Relaxed structures from a DFT study of a Ga vacancy near the interface of pseudomorphic Al0.25Ga0.75N on GaN(0001)

They can include metastable forms and reference structures, such as a clean host or a free molecule. Learned potentials proposed many of the starting structures, and made any amorphous part.

A periodic cell (Al40Ga279N320, charge -3), relaxed in HSE06:
639
Lattice="12.7344 11.0283 0 -12.7344 11.0283 0 0 0 25.7721" pbc="T T T"
N -0.001 1.84 0.713
N -4.778 4.595 0.711
N -1.591 4.594 0.708
N 1.589 4.592 0.705
N 4.776 4.594 0.708
N -6.368 7.352 0.668
N -3.185 7.354 0.706
N -0.002 7.352 0.656
N 3.183 7.354 0.7
N 6.366 7.352 0.661
N -11.142 10.108 0.714
N -7.962 10.108 0.713
N -4.775 10.109 0.709
N -1.595 10.108 0.7
N 1.592 10.109 0.695
N 4.773 10.108 0.7
N 7.96 10.109 0.709
N 11.139 10.108 0.713
N -9.552 12.866 0.668
N -6.369 12.869 0.712
N -3.187 12.868 0.661
N -0.001 12.869 0.7
N 3.182 12.867 0.656
N 6.368 12.87 0.705
N 9.55 12.866 0.667
N -4.779 15.623 0.711
N -1.592 15.623 0.709
N 1.589 15.623 0.706
N 4.777 15.623 0.709
N -3.185 18.382 0.712
N -0.001 18.38 0.669
N 3.182 18.382 0.713
Ga -3.184 3.672 1.343
Ga 3.182 3.673 1.341
Ga -4.778 6.437 1.343
Ga -1.586 6.438 1.339
Ga 1.586 6.438 1.334
Ga 4.777 6.438 1.339
Ga -6.366 9.185 1.343
Ga 0.001 9.186 1.336
Ga 3.18 9.192 1.349
Ga 6.363 9.185 1.339
Ga -1.597 11.95 1.334
Ga 1.595 11.948 1.336
Ga 4.768 11.95 1.335
Ga -11.139 11.951 1.343
Ga -7.964 11.951 1.343
Ga -4.77 11.95 1.341
Ga 7.961 11.95 1.341
Ga 11.136 11.951 1.343
Ga -3.185 14.698 1.342
Ga 3.182 14.696 1.339
Ga -4.785 17.465 1.343
Ga -1.589 17.462 1.343
Ga 1.586 17.46 1.344
Ga 4.78 17.462 1.343
Ga -0.002 20.211 1.343
Ga -0.001 3.679 1.354
Ga -9.551 9.189 1.356
Ga -3.182 9.191 1.352
Ga 9.547 9.19 1.356
Ga -6.369 14.706 1.355
Ga -0.001 14.702 1.352
Ga 6.366 14.704 1.355
N -3.184 3.674 3.294
N -0.001 3.676 3.3
N 3.182 3.674 3.292
N -4.776 6.435 3.295
N -1.592 6.434 3.285
N 1.589 6.432 3.276
N 4.777 6.434 3.285
N -9.552 9.189 3.304
N -6.367 9.188 3.295
N -3.185 9.189 3.293
N -0.001 9.189 3.276
N 3.182 9.191 3.284
N 6.366 9.187 3.285
N 9.549 9.19 3.303
N -11.142 11.948 3.296
N -7.962 11.948 3.295
N -4.775 11.948 3.292
N 1.592 11.949 3.276
N 7.96 11.948 3.292
N 11.14 11.948 3.295
N -1.598 11.95 3.276
N 4.775 11.95 3.277
N -6.369 14.705 3.302
N -3.186 14.703 3.292
N -0.001 14.706 3.294
N 3.182 14.704 3.286
N 6.367 14.705 3.3
N -4.781 17.464 3.295
N -1.593 17.462 3.295
N 1.589 17.46 3.296
N 4.777 17.462 3.295
N -0.001 20.215 3.296
Ga -0.002 1.84 3.939
Ga -4.776 4.596 3.941
Ga -1.592 4.602 3.942
Ga 1.591 4.603 3.939
Ga 4.772 4.602 3.941
Ga -6.365 7.351 3.943
Ga -3.178 7.355 3.944
Ga 0.003 7.357 3.94
Ga 3.178 7.356 3.938
Ga 6.359 7.356 3.947
Ga -11.145 10.109 3.939
Ga -7.957 10.109 3.939
Ga -4.77 10.109 3.942
Ga -1.586 10.112 3.938
Ga 4.769 10.112 3.938
Ga 7.95 10.109 3.941
Ga 11.14 10.109 3.939
Ga -9.551 12.869 3.942
Ga -6.366 12.866 3.939
Ga -3.179 12.864 3.943
Ga 0 12.86 3.938
Ga 3.181 12.861 3.941
Ga 6.36 12.863 3.94
Ga 9.547 12.867 3.942
Ga -4.776 15.625 3.941
Ga -1.591 15.619 3.942
Ga 1.591 15.615 3.944
Ga 4.77 15.619 3.942
Ga -3.188 18.379 3.94
Ga -0.002 18.376 3.943
Ga 3.183 18.375 3.94
Ga 1.59 10.11 3.952
N -0.001 1.835 5.891
N -4.773 4.598 5.891
N -1.593 4.595 5.889
N 1.591 4.589 5.887
N 4.773 4.595 5.889
N 0.004 7.343 5.867
N 3.177 7.343 5.865
N -6.366 7.353 5.893
N -3.179 7.355 5.891
N 6.36 7.356 5.893
N -11.144 10.107 5.891
N -7.961 10.108 5.891
N -4.776 10.11 5.889
N -1.598 10.12 5.865
N 1.59 10.111 5.873
N 4.78 10.12 5.865
N 7.957 10.11 5.889
N 11.143 10.108 5.891
N -9.552 12.864 5.893
N -6.37 12.865 5.89
N -3.19 12.871 5.889
N -0.013 12.867 5.865
N 3.194 12.868 5.867
N 6.371 12.87 5.888
N 9.551 12.866 5.892
N -4.779 15.626 5.891
N -1.594 15.624 5.89
N 1.591 15.618 5.892
N 4.775 15.624 5.89
N -3.188 18.381 5.891
N -0.001 18.378 5.894
N 3.182 18.378 5.892
Ga -3.181 3.68 6.533
Ga 0 3.681 6.532
Ga 3.181 3.682 6.532
Ga -4.765 6.438 6.535
Ga -1.574 6.448 6.547
Ga 1.591 6.446 6.532
Ga 4.754 6.447 6.547
Ga -9.551 9.186 6.531
Ga -6.361 9.192 6.533
Ga -3.162 9.2 6.547
Ga 6.343 9.2 6.547
Ga 9.543 9.192 6.532
Ga -11.144 11.947 6.53
Ga -7.959 11.947 6.531
Ga -4.772 11.946 6.532
Ga -1.582 11.942 6.533
Ga 4.764 11.942 6.533
Ga 7.952 11.946 6.532
Ga 11.141 11.947 6.531
Ga -6.372 14.707 6.532
Ga -3.184 14.704 6.533
Ga 0.001 14.681 6.547
Ga 3.181 14.682 6.547
Ga 6.366 14.704 6.533
Ga 1.591 17.448 6.535
Ga -4.788 17.467 6.535
Ga -1.597 17.456 6.533
Ga 4.778 17.456 6.533
Ga -0.002 20.215 6.531
Ga 0.013 9.2 6.586
Ga 3.168 9.199 6.586
Ga 1.59 11.932 6.586
N -0.17 9.093 8.42
N 3.352 9.092 8.422
N 1.59 12.145 8.419
N -3.187 3.663 8.485
N 0.001 3.665 8.488
N 3.18 3.665 8.486
N -4.774 6.434 8.487
N -1.605 6.391 8.49
N 1.591 6.418 8.48
N 4.786 6.391 8.49
N -9.556 9.189 8.487
N -6.381 9.196 8.485
N -3.226 9.198 8.492
N 6.408 9.198 8.49
N 9.563 9.196 8.488
N -11.144 11.941 8.485
N -7.963 11.944 8.486
N -4.783 11.95 8.486
N 7.963 11.95 8.486
N 11.145 11.944 8.486
N -1.605 11.955 8.48
N 4.787 11.955 8.48
N -6.367 14.691 8.487
N -3.195 14.71 8.486
N -0.031 14.74 8.493
N 3.212 14.74 8.49
N 6.376 14.71 8.489
N -4.779 17.463 8.487
N -1.603 17.476 8.486
N 1.591 17.463 8.487
N 4.784 17.476 8.486
N 0.002 20.217 8.485
Ga 0 1.837 9.121
Ga -4.77 4.598 9.119
Ga -1.595 4.588 9.122
Ga 1.592 4.609 9.119
Ga 4.774 4.588 9.122
Ga -6.359 7.358 9.117
Ga -3.162 7.363 9.11
Ga 0.01 7.397 9.105
Ga 3.172 7.395 9.107
Ga 6.343 7.364 9.107
Ga -11.145 10.106 9.121
Ga -7.963 10.108 9.121
Ga -4.782 10.112 9.122
Ga -1.547 10.098 9.107
Ga 4.732 10.098 9.107
Ga 7.961 10.112 9.123
Ga 11.147 10.108 9.121
Ga 0.031 12.835 9.107
Ga 3.15 12.837 9.105
Ga -9.554 12.866 9.119
Ga -6.366 12.861 9.121
Ga -3.174 12.862 9.116
Ga 6.355 12.861 9.118
Ga 9.547 12.863 9.119
Ga -4.781 15.626 9.119
Ga -1.602 15.631 9.121
Ga 1.592 15.601 9.109
Ga 4.78 15.631 9.122
Ga -3.194 18.385 9.12
Ga -0.002 18.374 9.116
Ga 3.183 18.373 9.119
N 0 1.831 11.082
N -4.772 4.597 11.081
N -1.597 4.586 11.085
N 1.593 4.591 11.082
N 4.773 4.586 11.085
N -3.185 7.349 11.078
N -0.006 7.339 11.076
N 3.186 7.337 11.081
N -6.367 7.356 11.076
N 6.366 7.352 11.073
N -11.146 10.109 11.081
N -7.962 10.11 11.082
N -4.789 10.113 11.085
N -1.606 10.114 11.081
N 4.789 10.114 11.081
N 7.964 10.113 11.085
N 11.148 10.11 11.082
N -9.553 12.862 11.076
N -6.371 12.861 11.082
N -3.189 12.87 11.076
N -0.011 12.877 11.081
N 3.192 12.879 11.076
N 6.37 12.867 11.082
N 9.551 12.863 11.077
N -4.777 15.625 11.081
N -1.603 15.634 11.084
N 1.593 15.628 11.078
N 4.779 15.634 11.084
N -3.187 18.382 11.081
N -0.002 18.382 11.075
N 3.183 18.379 11.08
N 1.586 10.113 11.351
Ga -3.184 3.673 11.714
Ga 0.001 3.679 11.701
Ga 3.18 3.677 11.712
Ga -4.772 6.438 11.709
Ga -1.583 6.438 11.704
Ga 1.588 6.45 11.703
Ga 4.767 6.439 11.704
Ga -9.553 9.188 11.703
Ga -6.367 9.19 11.714
Ga -3.177 9.195 11.693
Ga 0.021 9.202 11.674
Ga 3.156 9.206 11.662
Ga 6.356 9.193 11.704
Ga 9.548 9.192 11.703
Ga -11.142 11.948 11.714
Ga -7.962 11.948 11.714
Ga -4.77 11.948 11.712
Ga -1.582 11.942 11.703
Ga 1.592 11.923 11.674
Ga 4.759 11.942 11.703
Ga 7.955 11.948 11.712
Ga 11.139 11.948 11.714
Ga -6.369 14.703 11.702
Ga -3.185 14.701 11.71
Ga -0.003 14.697 11.692
Ga 3.183 14.694 11.703
Ga 6.366 14.703 11.699
Ga -4.786 17.466 11.708
Ga -1.595 17.463 11.713
Ga 1.588 17.455 11.709
Ga 4.78 17.463 11.713
Ga -0.001 20.214 11.714
N -3.187 3.637 13.68
N 3.182 3.637 13.68
N -0.001 3.672 13.656
N -1.57 6.44 13.679
N 1.56 6.446 13.681
N 4.811 6.44 13.678
N -4.809 6.45 13.678
N -0.038 9.134 13.703
N -9.553 9.191 13.655
N -6.373 9.157 13.681
N -3.197 9.189 13.654
N 3.219 9.169 13.675
N 6.378 9.154 13.678
N 9.554 9.191 13.657
N -11.114 11.963 13.68
N -7.992 11.963 13.68
N -4.749 11.965 13.68
N -1.627 11.967 13.68
N 1.62 12.008 13.703
N 4.747 11.968 13.681
N 7.99 11.965 13.68
N 11.112 11.964 13.68
N -6.367 14.7 13.656
N -3.187 14.672 13.679
N -0.006 14.717 13.653
N 3.188 14.682 13.678
N 6.368 14.706 13.655
N -4.805 17.478 13.678
N -1.564 17.485 13.68
N 1.56 17.483 13.677
N 4.805 17.485 13.68
N 0 20.185 13.68
Ga 1.591 10.11 14.175
Ga -0.001 1.841 14.289
Ga -4.778 4.595 14.286
Ga -1.593 4.593 14.286
Ga 1.589 4.599 14.285
Ga 4.777 4.594 14.285
Al -6.367 7.353 14.274
Ga -3.182 7.356 14.282
Al -0.006 7.353 14.272
Ga 3.186 7.355 14.283
Al 6.364 7.353 14.269
Ga -11.142 10.108 14.29
Ga -7.962 10.108 14.29
Ga -4.774 10.108 14.286
Ga -1.593 10.104 14.282
Ga 4.773 10.105 14.282
Ga 7.958 10.107 14.285
Ga 11.14 10.108 14.29
Al -9.552 12.867 14.276
Ga -6.367 12.867 14.288
Al -3.181 12.865 14.272
Ga 0.003 12.87 14.281
Al 3.179 12.871 14.271
Ga 6.361 12.866 14.284
Al 9.548 12.865 14.276
Ga -4.778 15.623 14.286
Ga -1.591 15.624 14.284
Ga 1.589 15.62 14.282
Ga 4.776 15.624 14.285
Ga -3.187 18.383 14.287
Al -0.001 18.38 14.274
Ga 3.182 18.381 14.287
N -4.806 4.579 16.25
N 1.56 4.572 16.25
N 4.805 4.574 16.25
N -0.002 7.341 16.178
N -6.368 7.354 16.175
N -3.186 7.387 16.249
N 6.367 7.351 16.173
N 1.621 10.092 16.212
N -9.552 12.863 16.175
N -3.189 12.869 16.174
N 3.191 12.874 16.178
N 6.371 12.904 16.25
N 9.551 12.865 16.175
N -4.808 15.606 16.25
N -1.565 15.609 16.249
N 1.56 15.609 16.248
N 4.807 15.61 16.25
N -0.001 18.382 16.174
N 3.182 18.417 16.25
N -0.001 1.87 16.251
N -1.563 4.573 16.25
N 3.184 7.377 16.254
N -11.113 10.091 16.251
N -7.992 10.091 16.251
N -4.75 10.092 16.25
N -1.631 10.095 16.253
N 4.753 10.096 16.254
N 7.992 10.092 16.25
N 11.113 10.091 16.251
N -6.37 12.9 16.251
N -0.008 12.908 16.253
N -3.185 18.417 16.25
Ga -3.185 3.668 16.846
Al -0.001 3.676 16.843
Ga 3.182 3.668 16.845
Ga -4.782 6.438 16.845
Ga -1.585 6.437 16.844
Ga 1.584 6.436 16.842
Ga 4.78 6.437 16.843
Al -9.552 9.19 16.845
Ga -6.368 9.183 16.847
Al -3.183 9.191 16.841
Ga 0.009 9.188 16.814
Al 3.175 9.195 16.814
Ga 6.365 9.183 16.843
Al 9.549 9.191 16.844
Ga 1.597 11.941 16.814
Ga -11.137 11.951 16.849
Ga -7.967 11.951 16.848
Ga -4.768 11.951 16.845
Ga -1.599 11.951 16.841
Ga 4.769 11.952 16.842
Ga 7.964 11.951 16.845
Ga 11.134 11.951 16.848
Al -6.369 14.704 16.843
Ga -3.185 14.696 16.844
Al -0.002 14.704 16.84
Ga 3.183 14.696 16.843
Al 6.367 14.705 16.841
Ga -4.785 17.466 16.845
Ga -1.587 17.466 16.846
Ga 1.584 17.464 16.846
Ga 4.782 17.466 16.846
Ga -0.001 20.21 16.849
N -0.001 3.674 18.739
N -9.552 9.191 18.741
N -3.188 9.189 18.738
N 3.182 9.19 18.723
N 9.551 9.191 18.739
N -6.368 14.703 18.739
N -0.001 14.708 18.738
N 6.366 14.705 18.738
N -3.185 3.638 18.808
N 3.183 3.637 18.808
N -1.563 6.45 18.807
N 1.558 6.449 18.807
N -4.81 6.452 18.807
N 4.809 6.45 18.807
N -6.37 9.153 18.809
N -0.001 9.152 18.792
N 6.369 9.151 18.807
N -11.111 11.965 18.809
N -7.993 11.965 18.809
N -4.745 11.966 18.808
N -1.627 11.967 18.806
N 1.623 11.967 18.792
N 4.744 11.968 18.806
N 7.991 11.966 18.808
N 11.109 11.965 18.809
N -3.185 14.668 18.807
N 3.183 14.67 18.807
N -4.808 17.48 18.807
N -1.56 17.482 18.808
N 1.558 17.482 18.808
N 4.806 17.482 18.808
N -0.001 20.182 18.809
Ga -0.001 1.846 19.409
Ga -4.783 4.591 19.407
Ga -1.587 4.592 19.407
Ga 1.584 4.592 19.406
Ga 4.781 4.592 19.407
Al -6.368 7.352 19.408
Ga -3.185 7.36 19.406
Al -0.001 7.355 19.396
Ga 3.182 7.363 19.396
Al 6.366 7.352 19.405
Ga -11.137 10.105 19.411
Ga -7.967 10.105 19.41
Ga -4.769 10.105 19.407
Ga -1.596 10.104 19.396
Ga 1.597 10.106 19.389
Ga 4.765 10.104 19.396
Ga 7.963 10.105 19.407
Ga 11.134 10.105 19.41
Al -9.552 12.866 19.409
Ga -6.368 12.874 19.408
Al -3.184 12.866 19.405
Ga 0.002 12.872 19.396
Al 3.18 12.865 19.396
Ga 6.365 12.874 19.406
Al 9.549 12.866 19.408
Ga -4.783 15.62 19.407
Ga -1.586 15.619 19.406
Ga 1.584 15.62 19.406
Ga 4.781 15.62 19.406
Ga -3.185 18.388 19.408
Al -0.001 18.38 19.408
Ga 3.182 18.388 19.409
N -6.369 7.353 21.299
N -0.002 7.352 21.29
N 6.367 7.352 21.296
N -9.552 12.865 21.3
N -3.186 12.867 21.296
N 3.182 12.867 21.29
N 9.55 12.866 21.299
N -0.001 18.381 21.299
N -0.001 1.874 21.369
N -4.808 4.577 21.367
N -1.561 4.575 21.367
N 1.558 4.575 21.366
N 4.806 4.575 21.367
N -3.186 7.389 21.366
N 3.183 7.39 21.36
N -11.111 10.09 21.37
N -7.993 10.09 21.37
N -4.745 10.091 21.367
N -1.626 10.09 21.36
N 1.623 10.091 21.355
N 4.742 10.09 21.36
N 7.991 10.091 21.367
N 11.11 10.09 21.37
N -6.369 12.904 21.368
N -0.001 12.905 21.359
N 6.367 12.905 21.366
N -4.809 15.605 21.367
N -1.561 15.606 21.367
N 1.558 15.606 21.366
N 4.807 15.606 21.367
N -3.185 18.418 21.368
N 3.182 18.418 21.369
Ga -3.185 3.668 21.971
Al -0.001 3.676 21.972
Ga 3.182 3.668 21.971
Ga -4.784 6.438 21.971
Ga -1.584 6.438 21.966
Ga 1.583 6.439 21.963
Ga 4.78 6.438 21.966
Al -9.552 9.19 21.975
Ga -6.368 9.181 21.972
Al -3.184 9.191 21.967
Ga 0 9.183 21.96
Al 3.181 9.191 21.962
Ga 6.365 9.182 21.966
Al 9.549 9.19 21.973
Ga -11.136 11.952 21.974
Ga -7.967 11.952 21.973
Ga -4.769 11.952 21.97
Ga -1.599 11.951 21.963
Ga 1.598 11.951 21.96
Ga 4.765 11.951 21.963
Ga 7.965 11.952 21.97
Ga 11.134 11.952 21.973
Al -6.369 14.705 21.972
Ga -3.185 14.696 21.97
Al -0.001 14.703 21.968
Ga 3.182 14.695 21.966
Al 6.366 14.705 21.971
Ga -4.784 17.466 21.971
Ga -1.586 17.465 21.972
Ga 1.583 17.465 21.972
Ga 4.782 17.465 21.972
Ga -0.001 20.209 21.974
N -3.185 3.636 23.927
N 3.183 3.635 23.926
N -0.002 3.675 23.864
N -4.812 6.453 23.926
N -1.559 6.452 23.922
N 1.556 6.453 23.919
N 4.809 6.452 23.922
N -9.552 9.19 23.868
N -6.369 9.15 23.928
N -3.186 9.19 23.86
N -0.001 9.15 23.916
N 3.183 9.19 23.854
N 6.367 9.151 23.922
N 9.55 9.19 23.866
N -11.109 11.967 23.93
N -7.995 11.967 23.929
N -4.743 11.967 23.925
N -1.628 11.968 23.919
N 1.625 11.968 23.916
N 4.74 11.968 23.919
N 7.993 11.967 23.926
N 11.107 11.967 23.929
N -6.368 14.704 23.864
N -3.185 14.666 23.925
N -0.002 14.706 23.86
N 3.183 14.666 23.922
N 6.367 14.705 23.863
N -4.81 17.481 23.926
N -1.559 17.482 23.928
N 1.556 17.482 23.928
N 4.808 17.482 23.928
N -0.001 20.179 23.93
Ga -0.002 1.844 24.535
Ga -4.781 4.593 24.534
Ga -1.589 4.594 24.532
Ga 1.586 4.594 24.53
Ga 4.779 4.594 24.532
Al -6.368 7.352 24.543
Ga -3.184 7.358 24.53
Al -0.001 7.353 24.535
Ga 3.182 7.359 24.526
Al 6.365 7.353 24.539
Ga -11.139 10.107 24.536
Ga -7.964 10.107 24.535
Ga -4.771 10.107 24.532
Ga -1.596 10.107 24.526
Ga 1.595 10.107 24.523
Ga 4.768 10.107 24.526
Ga 7.961 10.107 24.532
Ga 11.136 10.107 24.535
Al -9.552 12.867 24.543
Ga -6.368 12.872 24.534
Al -3.184 12.866 24.538
Ga 0 12.871 24.526
Al 3.182 12.866 24.535
Ga 6.365 12.871 24.53
Al 9.549 12.867 24.543
Ga -4.781 15.621 24.534
Ga -1.588 15.62 24.532
Ga 1.586 15.62 24.531
Ga 4.778 15.62 24.532
Ga -3.185 18.385 24.535
Al -0.001 18.38 24.544
Ga 3.182 18.385 24.535
